DFT results

PBEsol against the same mixture predicts that Ba2O8Pt3 [#12] (compare: mixture) has an energy in PBEsol above the mixture of its competing phases of 32 meV per atom. PBEsol against the same mixture predicts that FrI4LiMg [#23] (compare: mixture) has an energy in PBEsol above the mixture of its competing phases of 29 meV per atom.